Ca<sub>2</sub>CuGe<sub>4</sub>Ru<sub>3</sub> (P-4m2, No. 115) | linear response in PBEsol | dimensionless e-ph coupling constant 0.39
CoTe (P63/mmc) | linear response in PBEsol | dimensionless e-ph coupling constant 0.36
NiAs-type AsTi | linear response in PBEsol | dimensionless e-ph coupling constant 0.34
As<sub>4</sub>CaRh<sub>6</sub> (P-6m2, No. 187) | linear response in PBEsol | dimensionless e-ph coupling constant 0.44
Ho<sub>5</sub>Tl<sub>3</sub> (C2/m, No. 12) | linear response in PBEsol | dimensionless e-ph coupling constant 0.76